Computed values

HSE06 on r2SCAN+rVV10 geometries gives cubic zinc-blende Al0.67Sc0.33N with 8.33% of the cations substituted by Ca and 8.33% by Hf (stress-free, one quasi-random Al24Sc16Hf4Ca4N48 cell) (remark: not checked against measurements) a valence-band-edge shift from the wurtzite phase, referenced to the anions of -0.11 eV and a conduction band edge position relative to the wurtzite conduction band edge, aligned at the anions of -0.36 eV.
HSE06 on r2SCAN+rVV10 geometries predicts that cubic zinc-blende AlN with 8.33% of the cations substituted by Be and 8.33% by Ti (stress-free, one quasi-random Al40Be4Ti4N48 cell) (remark: not checked against measurements) has a valence-band-edge shift from the wurtzite phase, referenced to the anions of -0.07 eV and a conduction band edge position relative to the wurtzite conduction band edge, aligned at the anions of 0.07 eV.
HSE06 on r2SCAN+rVV10 geometries gives rs-GaN with 12.5 cation% Zn and 4.17 cation% W (stress-free, one quasi-random Ga40Zn6W2N48 cell) (remark: not checked against measurements) a valence-band-edge shift from the wurtzite phase, referenced to the anions of -0.44 eV and a conduction band edge position relative to the wurtzite conduction band edge, aligned at the anions of -0.25 eV.
HSE06 on r2SCAN+rVV10 geometries predicts that zinc blende AlN with Li on 8.33% of the cation sites and Si on 16.7% of the cation sites (stress-free, one quasi-random Al36Si8Li4N48 cell) (remark: not checked against measurements) has a valence-band-edge shift from the wurtzite phase, referenced to the anions of 0.50 eV and a conduction band edge position relative to the wurtzite conduction band edge, aligned at the anions of -1.35 eV.
HSE06 on r2SCAN+rVV10 geometries gives rs-GaN with 16.7 cation% Li and 16.7 cation% Ta (stress-free, one quasi-random Ga32Li8Ta8N48 cell) (remark: not checked against measurements) a valence-band-edge shift from the wurtzite phase, referenced to the anions of -1.04 eV and a conduction band edge position relative to the wurtzite conduction band edge, aligned at the anions of 0.23 eV.
HSE06 on r2SCAN+rVV10 geometries predicts that layered hexagonal Al0.67Sc0.33N alloyed with Ca and Ti (8.33% and 8.33% of the cation sublattice, respectively), flat layers imposed (stress-free, one quasi-random Al24Sc16Ti4Ca4N48 cell) (remark: not checked against measurements) has a valence-band-edge shift from the wurtzite phase, referenced to the anions of 0.58 eV and a conduction band edge position relative to the wurtzite conduction band edge, aligned at the anions of -0.37 eV.
HSE06 on r2SCAN+rVV10 geometries gives layered hexagonal GaN alloyed with Mg and W (6.25% and 2.08% of the cation sublattice, respectively), flat layers imposed (stress-free, one quasi-random Ga44Mg3WN48 cell) (remark: not checked against measurements) a valence-band-edge shift from the wurtzite phase, referenced to the anions of 0.40 eV and a conduction band edge position relative to the wurtzite conduction band edge, aligned at the anions of 0.20 eV.
HSE06 on r2SCAN+rVV10 geometries gives Sc-doped rocksalt ZnO with Sc on 12.5% of cation sites and charge-compensating cation vacancies on 6.25% (stress-free, one quasi-random Zn39Sc6O48 cell) (remark: not checked against measurements) a valence-band-edge shift from the wurtzite phase, referenced to the anions of 0.05 eV and a conduction band edge position relative to the wurtzite conduction band edge, aligned at the anions of 0.44 eV.
HSE06 on r2SCAN+rVV10 geometries gives layered hexagonal (held flat) AlN with Mg on 25% of the cation sites and Hf on 25% of the cation sites, with the dopants confined to every second basal plane (stress-free, Al24Mg12Hf12N48 cell) (remark: not checked against measurements) a valence-band-edge shift from the wurtzite phase, referenced to the anions of -0.19 eV and a conduction band edge position relative to the wurtzite conduction band edge, aligned at the anions of 0.42 eV.
HSE06 on r2SCAN+rVV10 geometries gives layered hexagonal AlN alloyed with Be and Zr (8.33% and 8.33% of the cation sublattice, respectively), flat layers imposed (stress-free, one quasi-random Al40Be4Zr4N48 cell) (remark: not checked against measurements) a valence-band-edge shift from the wurtzite phase, referenced to the anions of 1.11 eV and a conduction band edge position relative to the wurtzite conduction band edge, aligned at the anions of 0.33 eV.